Calculated properties

- bare MgO(100), surface Mg atom (bonded to 5 O, and to N of the adsorbate; 0.2 Å above the adsorbate-free surface's top heavy atom; one of 3 alike) beside intact adsorbed ZrCp(NMe2)3, coverage 0.71 per nm²: HSE06 ΔSCF on r2SCAN+rVV10 geometries (remark: its lab check passed, but had no case like this; a bond of the surface opens) XPS chemical shift of Mg 2p3/2 from the substrate component 0.52 eV